Calculated properties

| crystal | case | method | Cl-H distance at its nearest contact with the surface (before the kick) [Å] | pre-recoil Bader charge QB of the Cl that receives the kick [e] |
|---|---|---|---|---|
| SiO2 α-quartz (0001) with 9.7 Q2 silanols per nm², subsequently modified by adding 4.2 HCl per nm² | recoil ejection of Cl from the surface, kick along the outward normal to the Cl atom, which has no covalent bonds to the surface and lies 1.03 Å below the highest atom, 1.44 nm² cell at 0 K | r²SCAN | 1.91 | -0.69 |